Computed values

With DFT (PBEsol), we obtain for Hf2NiGe2 (space group C2/m) a volume per atom of 16.1 Å³ per atom.
Calculations on the L12 ScRh3(311) surface (film thickness 5.8 Å) with HSE06 hybrid DFT yield a calculated E_gap of 0.00 eV.
Calculations on Si replacing Ni in orthorhombic Zr3NiO (space group No. 63) (1 out of 6) with HSE06 hybrid DFT yield a ΔE_sub of -0.70 eV.
Calculations on Hf substituting for Zr (14-fold site) in Zr6TiBi2 (space group P-62m) (8.33% Hf) with PBEsol+DMFT yield a largest persistent d-electron local moment in the paramagnet of 0.092 Bohr magnetons and a max. instantaneous d moment of 1.643 Bohr magnetons.
With r²SCAN+rVV10, we obtain for cubic Ti3Sn (space group No. 221) an average DOS within approximately ±0.4 eV of the Fermi level of 1.342 states/eV per atom.
With DFT-LDA, we obtain for Zn replacing Ga in orthorhombic In3GaP3As (space group No. 38) (1 out of 4) (remark: doubtful: it includes the strain energy of another functional's geometry) a ΔE_sub of 0.79 eV.
With HSE06 hybrid DFT, we obtain for a neutral vacant Mo site (next to 3 Mo and 11 V) in orthorhombic V13Mo3 (space group No. 38) (supercell of 32 atoms, under molybdenum-rich conditions) (remark: doubtful: it includes the strain energy of another functional's geometry) an E_f of 3.09 eV.
With HSE06 hybrid DFT, we obtain for the orthorhombic Ta3MoSi2(110) surface (space group No. 42) (film thickness 6.5 Å) an average DOS within approximately ±0.2 eV of the Fermi level of 0.408 states/eV per atom.
Calculations on neutral interstitial In in monoclinic In5As2Sb3 (space group No. 12) (calculated in a cell of 30 atoms) with r2SCAN meta-GGA yield an average DOS within approximately ±0.4 eV of the Fermi level of 0.421 states/eV per atom.
With r²SCAN+D3(BJ), we obtain for Mg replacing Te in hexagonal GaTe (1 out of 16) a ΔE_sub of 2.51 eV.
With r²SCAN+rVV10, we obtain for monoclinic PtSeO3 (space group No. 11) a volume per atom of 14.5 Å³ per atom.
Calculations on monoclinic Sr2Sn3O8 (space group No. 12) with DFT (PBEsol) yield an electron band mass of 0.35 m_e.